Within vdW-DF-cx, BaBi2O6 in P-31m is found to have a volume of 17.5 Å³ per atom. Within r2SCAN+U, Mg4NiO5 in #43 is found to have a volume of 9.5 Å³ per atom. GeSe2 in #164 was studied in r2SCAN+D4, where its volume equals 23.2 Å³ per atom. BiAl40N39 in Cm was studied in r²SCAN, where its volume equals 10.7 Å³ per atom. Within PBEsol, CoZn in Pmma is found to have a volume of 11.6 Å³ per atom. Within r²SCAN, Ru3Ge4As3 in #229 is found to have a volume of 16.3 Å³ per atom. CdZnBe3S5 in #1 was studied in r2SCAN+rVV10, where its volume equals 17.0 Å³ per atom. Within HSE06+D3, Bi2OS2 in #129 is found to have a volume of 20.8 Å³ per atom. KCa6O6(O2) in #11 was studied in r²SCAN, where its volume equals 14.3 Å³ per atom. Rb7TlCrMo7Sb8O48 in #8 was studied in r²SCAN, where its volume equals 15.2 Å³ per atom. In11CrW12O48 in #69 was studied in r2SCAN+U, where its volume equals 12.0 Å³ per atom. Ru3Rh in #11 was studied in r²SCAN, where its volume equals 13.5 Å³ per atom. Within r2SCAN+rVV10, InGeTe in #166 is found to have a volume of 31.2 Å³ per atom. Within r²SCAN, Mg2Ti5ReN8 in Immm is found to have a volume of 9.5 Å³ per atom. BiCu16Hg8Si7Te31I in #8 was studied in r²SCAN, where its volume equals 28.6 Å³ per atom. MgPtBi in #216 was studied in r2SCAN+rVV10, where its volume equals 22.2 Å³ per atom. Within optB86b-vdW, InGaTe2 in P-6m2 is found to have a volume of 33.2 Å³ per atom. Within PBEsol, HfVAlC in P63mc is found to have a volume of 13.9 Å³ per atom. Within r²SCAN, Rb6Al3H4F11 in Pmm2 is found to have a volume of 19.3 Å³ per atom. AsS3 in #150 was studied in r2SCAN+rVV10, where its volume equals 28.8 Å³ per atom. ordered Hf0.5Ti0.5O2 in #15 was studied in r²SCAN, where its volume equals 12.7 Å³ per atom. Zr2C in #164 was studied in r2SCAN+rVV10, where its volume equals 17.2 Å³ per atom. Within r2SCAN+rVV10, V4ZnSb2 in #140 is found to have a volume of 17.5 Å³ per atom. Within r²SCAN, BaTh2N3 in #12 is found to have a volume of 18.9 Å³ per atom. Within r²SCAN, CaGe in #62 is found to have a volume of 24.5 Å³ per atom. Within r²SCAN, ZnBe3Te4 in #186 is found to have a volume of 24.1 Å³ per atom. Mn2Cr5SbO12 in #2 was studied in r2SCAN+U, where its volume equals 10.5 Å³ per atom. Within HSE06, LiCuGa2O4 in #7 (ISPIN = 1) is found to have a volume of 11.4 Å³ per atom. TaGaAl2 in #139 was studied in r²SCAN, where its volume equals 15.6 Å³ per atom. Within r²SCAN, Zr3In2N2 in R-3m is found to have a volume of 16.6 Å³ per atom. cubic perovskite TlMnF3 was studied in r2SCAN+U, where its volume equals 15.3 Å³ per atom. Within r²SCAN, MgCo3 in #63 is found to have a volume of 13.0 Å³ per atom.